With r2SCAN+rVV10, we obtain for K8Na2In2OS7 (P1) a hole self-trapping energy of 0.58 eV and a depth of the self-trapped hole's level of 1.50 eV.
Calculations on Si3C2N6 (R-3c) with r2SCAN (remark: no self-trapped carrier was found) yield a hole self-trapping energy of 0.00 eV.
Calculations on SnGeSiO$_6$ (P4$_2$nm) with r2SCAN yield a hole self-trapping energy of 0.27 eV and a depth of the self-trapped hole's level of 1.35 eV.
Calculations on NaMg2Mo2O8(OH)·H2O (Cm) with r2SCAN yield a hole self-trapping energy of 1.35 eV, a depth of the self-trapped hole's level of 2.85 eV and a depth of the level of a hole self-trapped on O of 2.85 eV.
Calculations on Dy$_{15}$AsO$_{24}$ (R3) with r2SCAN yield a hole self-trapping energy of 0.96 eV and a depth of the self-trapped hole's level of 2.04 eV.
Calculations on Sr$_3$C$_4$Te (C2/m) with r2SCAN (remark: no self-trapped carrier was found) yield a hole self-trapping energy of 0.00 eV.
Calculations on Ga$_5$V$_4$O$_{16}$(PO$_4$)·H$_2$O (P1) with r2SCAN yield a hole self-trapping energy of 1.52 eV, a depth of the self-trapped hole's level of 2.82 eV and a depth of the level of a hole self-trapped on O of 2.82 eV.
With r2SCAN+rVV10, we obtain for B$_{10}$O$_9$N$_4$ (Amm2) (remark: no self-trapped carrier was found) a hole self-trapping energy of 0.00 eV.
With r2SCAN, we obtain for rock-salt BeO a hole self-trapping energy of 0.80 eV, a depth of the self-trapped hole's level of 2.32 eV and a depth of the level of a hole self-trapped on O of 2.32 eV.
With r2SCAN+rVV10, we obtain for KTeOF$_5$ (P4/nmm) a hole self-trapping energy of 1.40 eV and a depth of the self-trapped hole's level of 3.06 eV.
Calculations on Na2Ge2O5 (P21/c) with r2SCAN yield a hole self-trapping energy of 1.05 eV and a depth of the self-trapped hole's level of 2.34 eV.
Calculations on Ca$_2$BiNbO$_6$ (R3) with r2SCAN yield a hole self-trapping energy of 0.88 eV and a depth of the self-trapped hole's level of 1.83 eV.
Calculations on RaO (Fm-3m) with r2SCAN (remark: no self-trapped carrier was found) yield a hole self-trapping energy of 0.00 eV.
With r2SCAN+rVV10, we obtain for L-SbOF (Pnma) a hole self-trapping energy of 0.22 eV and a depth of the self-trapped hole's level of 1.36 eV.
Calculations on Zn$_4$B$_6$O$_{13}$ (I-43m) with r2SCAN yield a hole self-trapping energy of 0.63 eV and a depth of the self-trapped hole's level of 1.69 eV.
With r2SCAN, we obtain for CuB3O5 (P212121) a hole self-trapping energy of 0.70 eV and a depth of the self-trapped hole's level of 1.50 eV.